Calculated properties

formula	system	functional	remark	initial-state ΔBE(O 1s) vs. the O mean in the defect-free film [eV]	O 1s binding energy shift in the initial-state approximation, relative to the same atom without the defect [eV]
amorphous InGaZnO$_4$	O atom (bonded to 1 In and 1 Ga; 3.37 Å from the defect) at interstitial H (charge -1; as H on metal; nearest metals Zn at 1.7 Å, Zn at 1.7 Å, Ga at 2.8 Å, Zn at 3.4 Å and Ga at 3.5 Å)	r2SCAN meta-GGA	not checked against measurements; a learned potential made the glass; usually not the lowest form at this charge; includes a lasting rearrangement of the glass; without the cell's charged background, about 0.2 eV higher per unit of positive charge; with the core hole its sign may differ	-0.93	0.11